First-principles data

1. O vacancy decorated with 2 F atoms near the amorphous SiO2/amorphous InGaZnO4 interface, 0.3 Å into the amorphous SiO2 from interface 1: HISS (remark: one site in one model; its depth differs with its charge; the same calculation in HSE06 missed its lab check) +1/0 trap level above the valence band edge of amorphous InGaZnO4 1.20 eV